{"compound": "Ga3SiCN3", "space_group": "Pmn21", "method": "r2SCAN", "rigidity modulus [GPa]": 133, "Young's modulus of elasticity [GPa]": 328}
{"compound": "B2 AgCd", "method": "r2SCAN", "rigidity modulus [GPa]": 20, "Young's modulus of elasticity [GPa]": 55}
{"compound": "Al4TiO8", "space_group": "C2/m", "method": "r2SCAN", "rigidity modulus [GPa]": 104, "Young's modulus of elasticity [GPa]": 263}
{"compound": "defect chalcopyrite CdIn2Te4", "method": "r²SCAN+rVV10", "rigidity modulus [GPa]": 15, "Young's modulus of elasticity [GPa]": 38}
{"compound": "RbRuF6", "space_group": "R-3m", "method": "r2SCAN", "rigidity modulus [GPa]": 8, "Young's modulus of elasticity [GPa]": 22}
{"compound": "Ni3O2(BO3)", "space_group": "Pbam", "method": "r²SCAN+U", "rigidity modulus [GPa]": 76, "Young's modulus of elasticity [GPa]": 200}
{"compound": "zabuyelite (Li2CO3)", "space_group": "C2/c", "method": "r2SCAN", "rigidity modulus [GPa]": 27, "Young's modulus of elasticity [GPa]": 71}
{"compound": "Sr4MnTi3O12", "space_group": "Im-3m", "method": "r²SCAN+U", "rigidity modulus [GPa]": 124, "Young's modulus of elasticity [GPa]": 306}